According to PBEsol, the Σ3 (111)[1-10] symmetric tilt CSL boundary in CsCl-type RhAl with Al substituted by P (0.61 nm² per solute atom) (remark: not checked against measurements) has an energy of the solute at its most stable segregation site minus that on a substitutional site in bulk RhAl of -1.30 eV. At the r2SCAN+rVV10 level, hexagonal wurtzite Zn0.67Mg0.33O having Li on 8.33% of its cation sites and compensating vacancies on 4.17% of its O sites (zero stress, one Zn28Mg16Li4O46 special quasirandom structure (SQS)) shows an average Born dynamical charge of Zn transverse to the c axis of 1.96 e, a mean Z*_∥(Zn), parallel to c of 2.03 e, an average Born dynamical charge of Mg transverse to the c axis of 1.87 e, a mean Z*_∥(Mg), parallel to c of 1.91 e, an average Born dynamical charge of Li transverse to the c axis of 0.99 e and a mean Z*_∥(Li), parallel to c of 1.03 e. At the HSE06 on r2SCAN geometries level, an O atom (bonded to 1 In, 1 Ga and 2 Zn at 1.85 to 2.32 Å) in amorphous In-Ga-Zn-O (In:Ga:Zn = 1:1:2) (undefected host, quenched structure no. 4) (remark: such values missed their lab check; a learned potential made the glass; the sign means little, as η is near 1) shows a ¹⁷O NMR quadrupolar coupling parameter C_Q of -3.18 MHz. At the rev-vdW-DF2 level, nitrogen adatom on the aluminum-terminated RuAl(100) surface shows a net charge of the adsorbed species by Bader analysis of -2.19 e, a Δφ on adsorption at 1.07 nm² per adsorbate of 0.26 eV and a highest harmonic vibrational frequency of the adsorbate of 422 cm⁻¹. At the optB86b-vdW on r2SCAN geometries level, Ru diffusion via vacancies in orthorhombic molybdenum mononitride in #62 (on the Mo site, paired with a V_Mo, axes b < c < a) (remark: not checked against measurements; the perfect host can distort, which makes this less sure; a lower path may be missing; activation energies built on it missed their lab check) shows a migration energy along [010] of 2.97 eV, an upper limit of the migration energy within the (100) plane of 3.06 eV, an upper limit on the migration energy for diffusion in all three dimensions of 3.16 eV and an E_saddle,max (solute hops) − E_min (solute–vacancy pair) of 2.62 eV. At the r2SCAN+rVV10 level, tetragonal (P42/nmc) ZrO2 with Zn on 3.12% of the cation sites and compensating vacancies on 1.56% of the O sites (stress-free, one quasi-random Zr31ZnO63 cell) (remark: not checked against measurements) shows a direction-averaged optical permittivity of 5.06. At the rev-vdW-DF2 level, Si2Cl6 on Si-terminated C54-TiSi2(111) (remark: this method missed its lab check on binding energies) shows a harmonic Gibbs free energy of adsorption at 10 Pa and 200 °C of 0.82 eV, a harmonic Gibbs free energy of adsorption at 10 Pa and 300 °C of 1.08 eV and a harmonic Gibbs free energy of adsorption at 10 Pa and 400 °C of 1.34 eV. According to r²SCAN, a free-standing 0.8 nm diameter [110] nanowire of NbAs in I41md (14 atoms per repeat, as Nb7As7) has a fraction of bulk bonds broken in the ideal cut (bond cutoff 3.16 Å) of 29 % and a fraction of atoms with CN < CN_bulk in the ideal bulk-truncated structure of 86 %.